Calculated properties

Compound & Space group & Theory & Result \\
\hline
Al$_2$MgLa$_2$ & #127 & r²SCAN & mean Bader basin volume (La) 27.5 Å³; mean Bader basin volume (Mg) 15.4 Å³; mean Bader basin volume (Al) 35.7 Å³ \\
Au$_2$Pd$_2$Mg$_3$ & #12 & r²SCAN & mean Bader basin volume (Mg) 5.7 Å³; mean Bader basin volume (Pd) 22.8 Å³; mean Bader basin volume (Au) 26.6 Å³ \\
Sr$_2$RbIO$_6$ & #14 & r²SCAN & mean Bader basin volume (Rb) 24.1 Å³; mean Bader basin volume (Sr) 17.9 Å³; mean Bader basin volume (I) 8.4 Å³; mean Bader basin volume (O) 15.7 Å³ \\
NiCuAgF$_6$ & #2 & r2SCAN+U & mean Bader basin volume (Ag) 15.8 Å³; mean Bader basin volume (Cu) 8.8 Å³; mean Bader basin volume (Ni) 8.6 Å³; mean Bader basin volume (F) 13.3 Å³ \\
MgSiF$_6$ & #225 & r²SCAN & mean Bader basin volume (Mg) 4.5 Å³; mean Bader basin volume (Si) 2.3 Å³; mean Bader basin volume (F) 14.3 Å³ \\
C$_6$H$_8$CdClO$_3$P & #15 & r2SCAN+rVV10 & mean Bader basin volume (Cd) 14.9 Å³; mean Bader basin volume (H) 5.7 Å³; mean Bader basin volume (C) 11.4 Å³; mean Bader basin volume (P) 4.5 Å³; mean Bader basin volume (O) 16.3 Å³; mean Bader basin volume (Cl) 31.1 Å³ \\
Mg6CdZnO8 & P4/mmm & r²SCAN & mean Bader basin volume (Mg) 4.6 Å³; mean Bader basin volume (Cd) 12.0 Å³; mean Bader basin volume (Zn) 8.8 Å³; mean Bader basin volume (O) 13.9 Å³ \\
Co$_2$MgLa$_5$ & #71 & r²SCAN & mean Bader basin volume (La) 29.5 Å³; mean Bader basin volume (Mg) 35.2 Å³; mean Bader basin volume (Co) 25.0 Å³ \\
CrCaKO$_4$ & #11 & r2SCAN+U & mean Bader basin volume (K) 20.5 Å³; mean Bader basin volume (Ca) 12.1 Å³; mean Bader basin volume (Cr) 7.6 Å³; mean Bader basin volume (O) 17.8 Å³ \\
Ru$_2$BiO$_6$ & #162 & r²SCAN & mean Bader basin volume (Bi) 17.6 Å³; mean Bader basin volume (Ru) 10.4 Å³; mean Bader basin volume (O) 12.8 Å³ \\
Sn$_4$AuAg$_3$La$_2$ & #115 & r²SCAN & mean Bader basin volume (La) 25.1 Å³; mean Bader basin volume (Ag) 22.7 Å³; mean Bader basin volume (Au) 25.7 Å³; mean Bader basin volume (Sn) 25.5 Å³ \\
Ni$_4$CuLa$_5$Sr$_5$O$_{20}$ & #1 & r2SCAN+U & mean Bader basin volume (Sr) 15.9 Å³; mean Bader basin volume (La) 17.8 Å³; mean Bader basin volume (Cu) 7.6 Å³; mean Bader basin volume (Ni) 7.2 Å³; mean Bader basin volume (O) 12.6 Å³ \\
HfMnLi$_4$O$_6$ & #5 & r2SCAN+U & mean Bader basin volume (Li) 3.0 Å³; mean Bader basin volume (Mn) 6.6 Å³; mean Bader basin volume (Hf) 9.7 Å³; mean Bader basin volume (O) 13.7 Å³ \\
CrAlGd$_3$S$_7$ & #1 & r²SCAN & mean Bader basin volume (Gd) 16.7 Å³; mean Bader basin volume (Al) 4.9 Å³; mean Bader basin volume (Cr) 10.6 Å³; mean Bader basin volume (S) 26.7 Å³ \\
Re$_2$ThLa$_2$N$_6$ & #139 & r²SCAN & mean Bader basin volume (La) 18.8 Å³; mean Bader basin volume (Th) 17.2 Å³; mean Bader basin volume (Re) 12.8 Å³; mean Bader basin volume (N) 12.2 Å³ \\
Ir$_9$Ru$_2$Fe & #123 & r²SCAN & mean Bader basin volume (Fe) 9.2 Å³; mean Bader basin volume (Ru) 12.4 Å³; mean Bader basin volume (Ir) 14.8 Å³ \\